Calculated properties

Calculations on NO adsorbed on bare Al(111) (coverage 0.91 per nm², intact) with rev-vdW-DF2 (remark: at best metastable, as a reacted form is lower in r2SCAN+rVV10) yield a shortest adsorbate–surface O–Al distance of 1.79 Å.